First-principles data

intermetallic V3Zn6Al2Ga (C2/m), ε_biax = -2.25% in the (001) plane by PBEsol => volume 13.1 Å³ per atom
KRbAl2S4 (Pm) by r2SCAN => lattice constant a 6.852 Å, lattice constant b 5.797 Å, lattice constant c 6.976 Å, density 2.081 g/cm³, mean distance to the nearest neighbour 2.506 Å, β of the conventional cell 117.9 °
InB3AsBi3 (Amm2) by PBEsol (remark: without LO-TO splitting) => top optical phonon 550 cm⁻¹
Zn2AsBr (I-42d), lattice parameters set to Zn2PBr values by PBEsol (remark: without LO-TO splitting) => top optical phonon 311 cm⁻¹
intermetallic Ba2CaAu (Amm2) by PBEsol => lowest optical phonon at the zone centre (negative if imaginary) 46.18 cm⁻¹
TiCu2 (Fd-3m) by EAM (force field) => volume 13.5 Å³ per atom
intermetallic LiAgCu (Imm2) by SevenNet-l3i5 (machine-learned potential) => bulk modulus 75 GPa
sodium thallium iron telluride (NaTlFe2Te4) (C2) by optB86b-vdW+U => largest spin moment on one atom 3.412 μB
GaAl6BN8 (F-43m), at 1.5 GPa by r2SCAN => lattice constant a 8.591 Å, density 3.714 g/cm³, mean distance to the nearest neighbour 1.804 Å, shortest distance from Ga to its first shell of neighbours 1.899 Å, longest distance from Ga to its first shell of neighbours 1.899 Å, change in volume -0.668 %
Zr2SnSe3Te3 (Cm) by r2SCAN+rVV10 => energy of formation -0.92 eV per atom
TaNbP2 (Pmm2) by PET-MAD-S 1.6 (machine-learned potential) (remark: without LO-TO splitting) => top optical phonon 372 cm⁻¹
tin lead oxide (Sn3Pb5O12) (P1) by r2SCAN => mean distance from Sn to its 6 nearest neighbours 2.269 Å
cesium strontium phosphide (CsSrP) (P4/nmm) by PET-OMat-S+D3(BJ) (machine-learned potential) => volume 37.8 Å³ per atom
FrLiCdTeSe (C2221) by r2SCAN => volume 32.7 Å³ per atom
MgZrRuRh (P4mm) by PET-OMat-S (machine-learned potential) => volume 16.5 Å³ per atom
intermetallic Ir2NiGa (P4/mmm) by PBEsol+SOC => density of states within about 0.2 eV of the Fermi level 0.787 states/eV per atom